First-principles data

crystal, system, theory, length of the new Si-H bond in the product [Å]
Si(111) with every top Si atom bearing a single H, "etch step (*Si)GeCl3 + HF(g) → *SiH + GeCl3F(g) (HF breaking the last Ge-Si back bond), surface unit cell of 1.15 nm²", r²SCAN+rVV10, 1.50